DFT results

| crystal | symmetry | case | method | remark | vacuum work function [eV] |
|---|---|---|---|---|---|
| Cu2 Ni1(0001) slab | P-3m1 | 12.2 Å thick film | r2SCAN | doubtful | 4.94 |
| Au4 Pd2 Sr1(100) slab | I4/mmm | 3.5 Å thick film | HISS | doubtful | 5.29 |